Computed values

## Al7 B1 N8 in Cm, No. 8, Li_Al defect, atomically ordered alloy, substitution at the 4b Wyckoff site, 4 neighbouring N atoms, average site–N distance 1.90 Å
HSE06 results
remark: the host's gap may be too narrow
transition level above valence band (+2/+1): 0.82 eV
transition level below conduction band (+2/+1): 4.23 eV

## HfO₂ with the monoclinic P21/c structure and dual cation substitution by Y (3.12%) and P (3.12%), no applied stress, one SQS realization with cell contents Hf₃₀YPO₆₄
HSE06 results
remark: not checked against measurements
shortest edge of the pseudocubic cell: 5.142 Å
middle edge of the pseudocubic cell: 5.170 Å
longest edge of the pseudocubic cell: 5.351 Å

## α-AlF₃ (011̄2) surface with one additional AlF₃ unit on it, ligand transfer F* + Zn(acac)2 → acac* + ZnF(acac), which hands acac to the added Al atom (originally bonded to 5 F), surface area of 1.92 nm² per cell
RPBE//r2SCAN+rVV10 results
remark: not checked against measurements
adsorption energy before reaction (negative if bound): -0.23 eV
reaction energy (from the separated reactants to the separated products, in the surface's lowest form found): 0.78 eV

## SiCl on Si-terminated tetragonal WSi₂(112) with 14.5 preadsorbed Si atoms/nm², in-plane cell area 1.24 nm²
rev-vdW-DF2 results
remark: the surface itself rearranges; the layer rearranges into a lower form than its reference; the search may have missed a lower arrangement of the layer
net Bader charge on the adsorbate: -0.08 e
work function change on adsorption: 0.19 eV
highest harmonic wavenumber of the adsorbate: 500 cm-1

## SiI₂* on Mo₃Si(110) (Si-terminated) with 4.4 Cl per nm² pre-adsorbed, in-plane cell area 1.35 nm²
r2SCAN+rVV10//rev-vdW-DF2 results
remark: the same calculation in rev-vdW-DF2 missed its lab check on clean surfaces
adsorption energy (negative if bound): -3.24 eV

## bare Ti(0001) slab, surface Ti atom (bonded to 2 H and 9 Ti, and to 2 C and Si of the adsorbate; 0.5 Å above the adsorbate-free surface's top heavy atom) beside reacted SiMe3Cl (split into C3H7Si (on Ti), 2 × H (on Ti) and Cl (on Ti)), 0.84 nm⁻² coverage
PBEsol ΔSCF on r2SCAN+rVV10 geometries results
remark: its lab check passed, but had no case like this; other products may be lower
core-level Ti 2p3/2 binding energy (from the Fermi level, calibrated to one measured line): 454.01 eV
core-level Ti 2p3/2 binding-energy shift (relative to the substrate's own line): 0.28 eV

## CH₃CH(CH₃)OH on Cl/Mo(110) at an Cl precoverage of 8.0 atoms/nm², in-plane cell area 1.12 nm²
rev-vdW-DF2 results
remark: this method missed its lab check on clean surfaces; the layer rearranges into a higher form than its reference, and a lower one may exist
adsorption energy (negative if bound): -0.47 eV
change in adsorption energy from the clean surface (positive if weaker): 0.56 eV

## hydroxylated m-ZrO₂(1̄11) slab with 4.5 bridge-bonded OH per nm² of surface, C atom (bonded to 3 H and Al; C-Al 1.98 Å) of intact adsorbed AlMe2(OiPr), 0.75 nm⁻² coverage
HSE06 ΔSCF on r2SCAN+rVV10 geometries results
remark: not checked against measurements; a bond of the surface opens
core-level C 1s binding-energy shift (relative to C bonded to 3 H and Al in gaseous AlMe2(OiPr), 1.95 Å from its heavy neighbour): -1.71 eV